The reaction O-VO(OiPr)2* + H2O → O-VO(OH)(OiPr)* + iPrOH (co-reactant's ligand exchange; following O-H* + VO(OiPr)3 → O-VO(OiPr)2* + iPrOH; the grafted V is bonded to one O of the surface) on α-cristobalite SiO2(101) with 4.9 single silanols per nm² (1.63 nm² cell) was studied in ωB97M-V//r²SCAN+rVV10 (remark: not checked against measurements; the reference surface relaxed to a lower form), where its adsorption energy before reaction (negative if bound) equals -0.67 eV, its reaction energy (from the separated reactants to the separated products) equals 0.32 eV, its reaction energy (from the separated reactants to the separated products, at the best site found) equals 0.25 eV, its reaction energy (from the separated reactants to the adsorbed products, before desorption) equals -0.49 eV and its desorption energy of the gaseous product equals 0.82 eV.
An O atom (bonded to 2 In and 1 Ga; 3.12 Å from the defect) at an O vacancy (charge 0; the missing O was bonded to 1 In and 2 Ga; nearest metals Ga at 1.5 Å, Ga at 1.7 Å, In at 2.2 Å, Ga at 3.5 Å and Ga at 3.6 Å) in a-InGaO (In:Ga = 1:5) was studied in r2SCAN (remark: such values missed their lab check; a learned potential made the glass), where its quadrupole coupling C_Q of ¹⁷O equals -3.20 MHz and its field-gradient asymmetry η equals 0.70.
Within HSE06, the Cl_C-B_C complex in 4H-silicon carbide (in its lowest form at each charge) (remark: not checked against measurements) is found to have a change in formation energy at a hydrostatic volume change of -1.5% (charge 0) of 361 meV, a change in formation energy at a hydrostatic volume change of +1.5% (charge 0) of -357 meV, a change in formation energy at -2% biaxial strain in the (001) plane (charge 0) of 906 meV, a change in formation energy at +2% biaxial strain in the (001) plane (charge 0) of -958 meV, a change in formation energy at -1% strain under uniaxial stress along [100] in the most favourable orientation (charge 0) of 151 meV and a change in formation energy at +1% strain under uniaxial stress along [100] in the most favourable orientation (charge 0) of -207 meV.
V_O near the SiO2/4H-SiC interface, polar (0001) and (000-1) faces (3.5 Å into the amorphous SiO2 from interface 1, the Si face, (0001), of 4H-SiC against SiO2, total charge 0, reaction: Si-Si + a free H atom → Si• + H-Si, or a bridge of H) was studied in HISS (remark: one path at one site in one model; the start is hardly a minimum; the reactants have a lower arrangement; the products have a lower arrangement; not checked against measurements), where its reaction energy (final less initial state) equals -2.22 eV.
the step CH3CH2I* → CH2CH2I* + H* on DMPD-precovered Ru(0001) (1.3 DMPD/nm²) (1.59 nm² cell, dmpd: 2,4-dimethylpentadienyl) was studied in harmonic transition-state theory on RPBE//rev-vdW-DF2 (remark: any barrier to entering the layer is left out; the saddle is mainly another motion than the bond's breaking; may be too fast, as any rise to the separated fragments isn't counted; a reactant or product has no intact minimum; further bonds break past the saddle), where its log10 of the reaction probability per collision from the gas (300 °C, if the layer doesn't block it) equals -3.2.
Within PW6B95-D3(BJ)//ωB97X-D3(BJ), an intermediate of the gas-phase insertion NbF5 + GeH2 → Nb(GeH2F)F4 (singlet, with both the old and the new bonds) (remark: not checked against measurements) is found to have an enthalpy at 298 K relative to the separated reactants of -90.7 kJ/mol.
Mg migration by the vacancy mechanism in HfB2 [P6/mmm] (on Hf's site, paired with a vacancy of Hf, rich limits set by the pure elements or spontaneous vacancies, ignoring other compounds) was studied in RPBE on r²SCAN geometries (remark: the same calculation in r2SCAN missed its lab check; may not be converged with the cell's size; diffusion in real samples may be far faster), where its activation energy of diffusion with equilibrium vacancies (Hf-rich) equals 10.19 eV and its activation energy of diffusion with equilibrium vacancies (B-rich) equals 7.25 eV.
GaP (F-43m) with Mg on 3.12% of the Ga sites (7.7×10²⁰ cm⁻³) (periodic array of neutral dopants, at the undoped r2SCAN lattice, no spin-orbit coupling) was studied in LAK on r²SCAN geometries (remark: not checked against measurements), where its calculated band gap of the undoped host equals 2.245 eV.
Within B3LYP-D4/C-PCM, the second transition state in the aqueous cleavage of the Si-Ge bond of SiH2(GeH3)-GeH3 (a cluster model of SiGe) by OH⁻ (2 further explicit waters, etchant at 1 mol/L, associative path; at this point: Si-Ge breaks) is found to have a Si-Ge distance (bond to the leaving group) of 2.820 Å and a magnitude of the imaginary frequency of 57 cm-1.
Mo((CH3)3CN)2(N(CH3)2)2 adsorbed on Mo(321) precovered with 5.4 CH3 per nm² (1.67 nm² cell) was studied in RPBE//rev-vdW-DF2 (remark: the same calculation in rev-vdW-DF2 missed its lab check on clean surfaces; the layer rearranges into a higher form than its reference, and a lower one may exist; an adsorbed state may be short-lived; the search may have missed a lower arrangement of the layer), where its adsorption energy (negative if bound) equals 3.73 eV and its change in adsorption energy from the clean surface (positive if weaker) equals 4.47 eV.
The band of the bend of OH bonded to Hf (one mode per cell) at the reacting site before the step O-H* + AlMe3 → O-AlMe2* + CH4 on hydroxyl-terminated monoclinic HfO2(-111) with 2.3 terminal and 2.3 bridged OH per nm² (1.3 nm² cell) was studied in PBEsol (remark: not checked against measurements), where its infrared intensity (per cell, field normal to the surface) equals 18 km/mol.
Within r²SCAN+rVV10, a single Al adatom on monolayer MoTe2 (remark: this method missed its lab check on metal adatoms) is found to have an adsorption energy from the free atom (negative if bound) of -1.440 eV.
Ar trapped at a vacancy of Si in zirconium disilicide [Cmcm, orthorhombic] (the lowest of the inequivalent Si sites, Ar next to 12 Si and 4 Zr) was studied in r2SCAN, where its vibrational energy ħω of Ar in the fixed host (lowest of three modes) equals 10 meV, its vibrational energy ħω of Ar in the fixed host (middle of three modes) equals 23 meV and its vibrational energy ħω of Ar in the fixed host (highest of three modes) equals 26 meV.
The Mg_Al-Ca_Al complex in 2H-aluminum nitride (in its lowest form at each charge) was studied in r2SCAN (remark: not checked against measurements), where its relaxation volume (charge -1, Fermi level at the valence band top) equals 16.6 Å³, its relaxation volume (charge -1, Fermi level at the conduction band bottom) equals 9.9 Å³, its slope of the formation energy with tensile biaxial strain in the (001) plane (charge -1, Fermi level at the valence band top) equals -515 meV/%, its slope of the formation energy with tensile strain under uniaxial stress along [100] (charge -1, Fermi level at the valence band top, minimum over orientations) equals -184 meV/% and its slope of the formation energy with tensile strain under uniaxial stress along [100] (charge -1, Fermi level at the valence band top, maximum over orientations) equals -183 meV/%.
Ta(NMe2)5 adsorbed on bare TiN(111), ending in Ti (coverage 0.68 per nm², intact) was studied in rev-vdW-DF2 (remark: the same calculation in r2SCAN+rVV10 missed its lab check; at best metastable, as a reacted form is lower in r2SCAN+rVV10), where its adsorption energy (negative if bound) equals -0.98 eV.
The reaction Si-O + CH3OH → Si-OCH3 + H-O of one molecule with one Si-O bond in amorphous carbon-doped silicon oxide (SiCOH) with a methyl/Si molar ratio of one third (represented by Si30C10O55H30) (at one 1.64 Å bond picked as typical, with the attacked Si bonded to 3 O and 1 C, and the leaving O to 2 Si at an angle of 132° to the bond, with the molecule beside it, before it reacts) was studied in r²SCAN+rVV10 (remark: the glass is a bond-switching model), where its Bader charge of the attacked Si equals 3.16 e, its Bader charge of the leaving O equals -1.64 e, its Bader charge of the molecule's O equals -1.17 e and its Bader charge of the transferred H equals 0.60 e.
Within HISS, a V_N–2H complex near the Si2N2O/Si(001) interface (0.2 Å into the Si from interface 1) (remark: one site in one model; the defect moves or rebonds away from this site; the passivant doesn't stay bonded at the defect; not checked against measurements) is found to have a passivation reaction energy (negative if exothermic) exchanging atoms with H2 molecules (Fermi level at mid-gap of Si) of -0.68 eV.
Within rev-vdW-DF2, the reaction AlH3(N(CH3)3)* → AlH3* + N(CH3)3* on Al/Rh-terminated RhAl(110) precovered with 15.8 Rh per nm² (1.01 nm² cell) (remark: this method missed its lab check on clean surfaces' barriers; an adsorbed state may be short-lived; it may split as it lands; only an estimate, as no saddle converged) is found to have an activation barrier from the adsorbed reactant of 1.79 eV.
Within optB88-vdW//rev-vdW-DF2, CH3* on CO-precovered Rh(211), 9.4 CO nm⁻² (1.07 nm² cell) (remark: the same calculation in rev-vdW-DF2 missed its lab check on clean surfaces; the layer rearranges into a higher form than its reference, and a lower one may exist) is found to have an adsorption energy (negative if bound) of -1.59 eV and a change in adsorption energy from the clean surface (positive if weaker) of 0.75 eV.
Ar_i in Al7BN8 [Cm, monoclinic] (an ordered alloy) was studied in r²SCAN with HSE06 band edges (remark: the carriers may be the host's own; a lower state may be missing), where its lowest stable charge equals -2 e.
Pt_Al in cubic aluminum antimonide was studied in DD-RSH-CAM, where its highest stable charge equals 1 e.
Within HSE06-D3(BJ)//r²SCAN+rVV10, a neutral S atom on Si's site in clean antimony-terminated silicon (001) surface, 2×1 (2.36 nm² cell) (remark: r2SCAN+rVV10 missed its lab check; may include the trapping of the dopant's carrier; the dopant has lost some of that site's bonds) is found to have a segregation energy from the ninth atomic layer to the second atomic layer (negative if favourable) of -0.82 eV and a segregation energy from the ninth atomic layer to the fourth atomic layer (between the dimer rows) (negative if favourable) of -0.03 eV.
Within HSE06 + one-dimensional multiphonon theory, the Pt_Si-Ge_Si complex in diamond cubic silicon (net spin 1 μB at charge +1 and 0 μB at charge 0) (remark: the spin is unsure; the pair isn't bound at some charges; the carrier changes its orbital on the way; from an extrapolated curve; such values missed their lab check badly, and real capture can be far faster) is found to have a direct multiphonon capture cross-section at 300 K (hole capture at charge 0) of 1e-15 cm², a direct multiphonon capture cross-section at 150 K (hole capture at charge 0) of 1.9e-16 cm², a direct multiphonon capture cross-section at 450 K (hole capture at charge 0) of 2.1e-15 cm², a direct multiphonon capture coefficient at 300 K (hole capture at charge 0) of 1.6e-08 cm³/s and an activation energy of the capture cross-section near 300 K (hole capture at charge 0) of 0.05 eV.
Os_Ti in rutile titania [P42/mnm, tetragonal] (charge +1, spin 3/2, about D2h symmetry, nucleus: Ti with 6 O at 1.89 to 2.01 Å, 3.02 Å from the atom with the most spin, mean of 2 alike) was studied in HSE06 (remark: hardly checked against measurements for such a metal), where its isotropic ⁴⁷Ti hyperfine coupling a equals -3.50 MHz and its axial ⁴⁷Ti hyperfine coupling b (A∥ = a + 2b) equals -0.37 MHz.
The band of the antisymmetric Si-N stretch of N bonded to Hf and two Si (one mode per cell) at the reacting site after the step N-H* + HfCl4 → N-HfCl3* + HCl on (0001)-oriented β-Si3N4 with 6.0 NH2 and 6.0 NH surface species per nm² (1.5 nm² cell) was studied in r²SCAN+rVV10 (remark: the product may have lower forms), where its mean length of the stretching bonds equals 1.704 Å, its Cartesian force constant between the bond's two atoms (along the bond) equals 19.1 eV/Å² and its share of the named motion in the band equals 66 %.
the reactant complex of the gas-phase abstraction Ti(CH3)2Cp2 + CH3 → Ti(CH2)(CH3)Cp2 + CH4 (doublet) was studied in PW6B95-D3(BJ)//ωB97X-D3(BJ) (remark: not checked against measurements), where its enthalpy at 298 K relative to the separated reactants equals -6.5 kJ/mol.
gaseous SiBr(OMe)3 (name: bromotrimethoxysilane) was studied in binary-encounter-Bethe (BEB) theory on G0W0 levels//ωB97X-D3(BJ) (remark: not checked against measurements), where its total electron-impact ionization cross section at 12 eV equals 0.400 Å², its total electron-impact ionization cross section at 15 eV equals 2.40 Å², its total electron-impact ionization cross section at 20 eV equals 6.69 Å², its total electron-impact ionization cross section at 30 eV equals 13.3 Å², its total electron-impact ionization cross section at 50 eV equals 19.1 Å² and its total electron-impact ionization cross section at 70 eV equals 20.6 Å².
Within r2SCAN, an O atom (bonded to 3 In and 1 Zn; 3.03 Å from the defect) at an O vacancy (charge 0; the missing O was bonded to 4 In; nearest metals In at 1.9 Å, In at 2.3 Å, In at 2.6 Å, In at 2.6 Å and In at 2.8 Å) in a-InGaZnO (In:Ga:Zn = 3:1:1) (remark: not checked against measurements; a learned potential made the glass; it may ionize in a larger cell; with the core hole its sign may differ) is found to have an initial-state O 1s binding-energy shift (relative to its element's mean in the defect-free film) of -0.08 eV and an initial-state O 1s binding-energy shift (relative to the same atom without the defect) of 0.07 eV.
The V_O-Ge_Y complex in cubic yttrium(III) oxide (charge -1, on the Y site with 6 O at 2.25 to 2.33 Å, atom: Y with 5 O at 2.13 to 2.38 Å, 2.4 Å from the defect) was studied in PBEsol ΔSCF on r²SCAN geometries (remark: such values missed their lab check, which had only other elements), where its core-level Y 3d binding-energy shift (relative to the same site in the perfect crystal) equals -0.37 eV and its core-level Y 3d binding-energy shift (relative to the mean over Y's sites in the perfect crystal) equals -0.40 eV.
A C atom (in C2H6Al; bonded to 3 H and Al; one of 2 alike) of the adsorbed product of the step O-H* + AlMe3 → O-AlMe2* + CH4 on (OH + H)/GaAs(110) (one Ga-OH bond per top Ga, one As-H bond per top As) (coverage 0.74 per nm²) was studied in r²SCAN+rVV10 (remark: the surface is metastable, as it has a lower form; the product may have lower forms), where its bond length C-H equals 1.10 Å, its bond length C-Al equals 1.98 Å and its height above the adsorbate-free surface's top heavy atom equals 2.0 Å.
Within rev-vdW-DF2//r²SCAN+rVV10, the removal of one surface atom as AlF3(g) on reorganized amorphous Al2O3 surface with F after removal of 5.4 O/nm² and addition of 2 F in place of each (1.11 nm² cell) (remark: not checked against measurements; a rebuilt layer, which a real surface needn't reach; an upper bound; one patch of a glass that a learned potential made) is found to have a removal energy (at the easiest site found, with any ligands taken from the surface) of 3.43 eV.
the reaction Al(Me-amd)(C2H5)* → Al(Me-amd)* + C2H5* on Al-terminated NiAl(100) (Me-amd: N,N'-dimethylacetamidinate) was studied in RPBE//rev-vdW-DF2 (remark: this method puts whole depositions too far uphill), where its reaction energy (each species adsorbed separately) equals 0.15 eV.